W-doped Zn2SnO4 (P4122), 12.5% W_Zn, 3.1×10²¹ cm⁻³, periodic array of neutral dopants, site beside 6 O, at the undoped r2SCAN lattice, site symmetry 2, no spin-orbit coupling
functional: DFT-r2SCAN
remark: the same calculation in HSE06 missed its lab check
electron effective mass from the plasma frequency: 0.643 m0
ħω_p: 2.57 eV

As-doped diamond (Fd-3m) with [As] = 2.8×10²¹ cm⁻³ (1.56 at.% on C sites), periodic array of neutral dopants, at the undoped r2SCAN lattice, no spin-orbit coupling
functional: TASK on r²SCAN geometries
remark: the same calculation in HSE06 missed its lab check
electron effective mass from the plasma frequency: 0.422 m0
ħω_p: 3.01 eV